Simulation summary

CsPrS2 in R-3m by DFT (PBEsol) (remark: doubtful) => density of states within about 0.2 eV of the Fermi energy 1.615 states/eV per atom
YCuSi3 in P2/m by OFR2 => density of states within about 0.2 eV of the Fermi energy 0.196 states/eV per atom
Ti4C2PSe in P-6m2, (11-20) surface, 4.8 Å film by DFT (r2SCAN) => density of states within about 0.2 eV of the Fermi energy 0.588 states/eV per atom
In2PAs in P-6m2, (11-20) facet, film 3.9 angstroms in thickness by PBEsol+D3(BJ) (remark: doubtful) => density of states within about 0.2 eV of the Fermi energy 0.374 states/eV per atom
Ag2Al3 in R-3m by DFT (LDA) => density of states within about 0.2 eV of the Fermi energy 0.355 states/eV per atom
Co2Ag2Cu in R3m, (11-20) facet, film 8.0 angstroms in thickness by DFT (r2SCAN) => density of states within about 0.2 eV of the Fermi energy 0.472 states/eV per atom, maximum site-projected spin moment 2.067 Bohr magnetons
Fe3Al2Ge in P6_3/mmc, (10-10) facet, film 8.4 angstroms in thickness by hybrid DFT (HSE06) => density of states within about 0.2 eV of the Fermi energy 0.296 states/eV per atom, spin polarisation in the vicinity of the Fermi level -18.74 %, maximum site-projected spin moment 2.839 Bohr magnetons
Bi2AsTe in R-3m by v2-sregTM (remark: doubtful) => density of states within about 0.2 eV of the Fermi energy 0.623 states/eV per atom, average band velocity magnitude at EF 8.783 10⁵ m/s
Ti2NbSi6 in C222 by DFT (LDA) => density of states within about 0.2 eV of the Fermi energy 0.313 states/eV per atom
TiRu3RhAl3 in P4mm, (110) surface, 10.6 Å film by SG4 => density of states within about 0.2 eV of the Fermi energy 0.811 states/eV per atom
Ti2PtNi2 in P4/mbm, (1 0 0) facet, film 13.4 angstroms in thickness by vdW-DF3-opt2 => density of states within about 0.2 eV of the Fermi energy 0.734 states/eV per atom
Y5AsSb4 in I4/mmm, (1 0 0) facet, film 8.6 angstroms in thickness by DFT (LDA) => density of states within about 0.2 eV of the Fermi energy 0.249 states/eV per atom
PdZn8 in I4/mmm by hybrid DFT (HSE06) => density of states within about 0.2 eV of the Fermi energy 0.176 states/eV per atom
Ta2WTiC4, film with its surfaces parallel to the (100) planes, roughly 9 Å in thickness, outermost Ti sites occupied by Zr by hybrid DFT (HSE06) => density of states within about 0.2 eV of the Fermi energy 0.321 states/eV per atom
FePt4 in I4/m, (1 0 0) facet, film 6.1 angstroms in thickness by hybrid DFT (HSE06) => density of states within about 0.2 eV of the Fermi energy 0.503 states/eV per atom, spin polarisation in the vicinity of the Fermi level -7.84 %, maximum site-projected spin moment 3.821 Bohr magnetons
Ta2Rh3 in Fdd2, (0 1 0) facet, film 6.6 angstroms in thickness by hybrid DFT (HSE06) => density of states within about 0.2 eV of the Fermi energy 0.591 states/eV per atom